First-principles data

revTPSS run on wurtzite CdS (space group P63mc, #186), -2.4% equibiaxial strain in (0001) finished: energy relative to the unstrained cell = 7.947 meV/atom, mean in-plane stress, positive in tension = -2.068 GPa
GFN1-xTB (tight binding) run on GeSi2N4 (space group Pm, #6), under uniaxial strain of +1.6% in the [100] direction, other dimensions fixed finished: energy relative to the unstrained cell = 2.171 meV/atom, uniaxial stress, positive in tension = 3.719 GPa
PET-OMat-S (machine-learned potential) run on Dy2IrNi (space group Fm-3m, #225), under uniaxial strain of +1.5% in the [001] direction finished: energy relative to the unstrained cell = 1.473 meV/atom, uniaxial stress, positive in tension = 1.598 GPa
DFT-PBEsol run on Na4SSe (space group P4/mmm, #123), -2% equibiaxial strain in (001) finished: energy relative to the unstrained cell = 4.411 meV/atom, mean in-plane stress, positive in tension = -1.181 GPa
DFT (r2SCAN) run on CdHgSSe (space group R3m, #160), under uniaxial strain of -1.5% in the [0001] direction, other dimensions fixed finished: energy relative to the unstrained cell = 1.847 meV/atom, uniaxial stress, positive in tension = -1.298 GPa
PET-OMat-S (machine-learned potential) run on HfTi6N7 (space group I4/mmm, #139), -1% equibiaxial strain in (001) finished: energy relative to the unstrained cell = 3.841 meV/atom, mean in-plane stress, positive in tension = -6.316 GPa
DFT-PBE run on Na6Cl5Br (space group Cmmm), -0.5% biaxial strain in the (010) plane finished: energy relative to the unstrained cell = 0.361 meV/atom, mean in-plane stress, positive in tension = -0.274 GPa
PBE+D3(BJ) run on CdZnCl4 (space group C2/m), -1.2% biaxial strain in the (100) plane finished: energy relative to the unstrained cell = 2.083 meV/atom, mean in-plane stress, positive in tension = -1.031 GPa
DFT-PBE run on baddeleyite-type TiO2, +1.6% biaxial strain in (001), no Poisson relaxation finished: energy relative to the unstrained cell = 6.553 meV/atom, mean in-plane stress, positive in tension = 6.087 GPa
SevenNet-l3i5 (machine-learned potential) run on YbMg2SbBi (space group P3m1, #156), under uniaxial strain of -2.25% in the [0001] direction finished: energy relative to the unstrained cell = 2.116 meV/atom, uniaxial stress, positive in tension = -0.973 GPa
DFT (r2SCAN) run on Mg3Zn2CdO6 (space group Pm, #6), under uniaxial strain of -1.6% in the [010] direction finished: energy relative to the unstrained cell = 1.224 meV/atom, uniaxial stress, positive in tension = -1.845 GPa
DFT-PBEsol run on AlIn5As6 (space group Cm, #8), under uniaxial strain of +2% in the [010] direction finished: energy relative to the unstrained cell = 2.193 meV/atom, uniaxial stress, positive in tension = 1.433 GPa